First-principles data

(12-1) Y<sub>11</sub>Nb<sub>3</sub>O<sub>24</sub> surface [P1, #1], 5 O termination above 4 O, from the bulk band edges | DFT-r2SCAN | ionization energy 6.30 eV
(2-1-14) MgInAlF<sub>6</sub> surface [P312, #149], MgInAlF<sub>6</sub> termination above MgInAlF<sub>6</sub>, from the bulk band edges | DFT-r2SCAN | ionization energy 6.78 eV
(001) sodium pyrosulfate surface [P-1, #2], O termination above 2 O, from the bulk band edges | DFT-HSE06 | ionization energy 8.84 eV
Cr2SnTeO8 [Cmmm], (100) surface, ending in 2 O over Cr2SnTeO4, from the bulk band edges | DFT-HSE06 | ionization energy 7.21 eV
(101) Ag<sub>2</sub>GaAlS<sub>4</sub> surface [I-4, #82], S termination above Al, from the bulk band edges | DFT-HSE06 | ionization energy 6.80 eV
(001) Sr<sub>2</sub>Ti<sub>6</sub>O<sub>13</sub> surface [C2/m, #12], O termination above Ti (out of SrTi) and O, from the bulk band edges | r2SCAN+U | ionization energy 3.18 eV
(10-1) CuRuF<sub>6</sub> surface [P-1, #2], a half-occupied layer of F termination above 2 F and CuRu, from the bulk band edges | DFT-HSE06 | ionization energy 8.29 eV
(10-11) Cu<sub>3</sub>VSeS<sub>3</sub> surface [R3m, #160], a half-occupied layer of Cu termination above Se, from the bulk band edges | DFT-r2SCAN | ionization energy 4.51 eV
C2H10AlB5N2O10 [Pc], (100) surface, ending in H over OH2, from the bulk band edges | DFT-HSE06 | ionization energy 7.27 eV
(102) Sr<sub>2</sub>CuInO<sub>3</sub>S surface [P4/nmm, #129], O termination above In, SrO and Cu, from the bulk band edges | DFT-r2SCAN | ionization energy 3.37 eV
Mn2GeS4 [Pnma], (010) surface, ending in MnGeS2 over S, from the bulk band edges | DFT-HSE06 | ionization energy 5.86 eV
(010) In<sub>5</sub>As<sub>3</sub>S<sub>3</sub> surface [Pmm2, #25], InAs termination above InAs and InS, from the bulk band edges | r2SCAN+rVV10 | ionization energy 4.96 eV
(100) Na<sub>2</sub>Pd(NO<sub>3</sub>)<sub>4</sub> surface [P2<sub>1</sub>/c, #14], O termination above O and N, from the bulk band edges | DFT-HSE06 | ionization energy 7.52 eV
CaMoO3 [P21/c], (010) surface, ending in 2 O over O, from the bulk band edges | DFT-HSE06 | ionization energy 4.04 eV
(102) Al<sub>2</sub>AsP surface [I-42d, #122], Al<sub>2</sub>AsP termination above Al<sub>2</sub>AsP, from the bulk band edges | DFT-r2SCAN | ionization energy 5.77 eV
(210) In<sub>3</sub>GaSb<sub>4</sub> surface [P-43m, #215], Sb termination above 2 In, from the bulk band edges | DFT-HSE06 | ionization energy 4.42 eV
(110) SnMoF<sub>5</sub> surface [C2/c, #15], Sn termination above 2 F, from the bulk band edges | r2SCAN+U | ionization energy 5.73 eV
(0001) Nd<sub>3</sub>CuSnS<sub>7</sub> surface [P6<sub>3</sub>, #173], a half-occupied layer of S termination above S, from the bulk band edges | DFT-HSE06 (remark: 4f levels left out) | ionization energy 6.05 eV
(011) Ag<sub>2</sub>NiGaF<sub>7</sub> weberite surface, Ag (out of AgNi<sub>2</sub>Ga) termination above 3 F, from the bulk band edges | DFT-HSE06 | ionization energy 7.55 eV
(100) AgPdAuF<sub>6</sub> surface [P4<sub>2</sub>nm, #102], F termination above 2 F, from the bulk band edges | DFT-r2SCAN | ionization energy 7.27 eV
La3CrN5 [I4/mcm], (112) surface, ending in half a plane of La over N, from the bulk band edges | DFT-r2SCAN | ionization energy 1.96 eV
Sr<sub>2</sub>CuO<sub>2</sub>(CO<sub>3</sub>) [I4/m, #87], (001) face, a half-occupied layer of O termination above a half-occupied layer of O<sub>4</sub>C<sub>4</sub>, a half-occupied layer of O and Sr, from the bulk band edges | DFT-r2SCAN | ionization energy 5.98 eV
BiMgO(AsO<sub>4</sub>) [P-1, #2], (010) face, O termination above As, from the bulk band edges | DFT-r2SCAN | ionization energy 8.05 eV
MnC2O4·2H2O [C2/c], (100) surface, top layer H, then O, from the bulk band edges | DFT-HSE06 | ionization energy 5.84 eV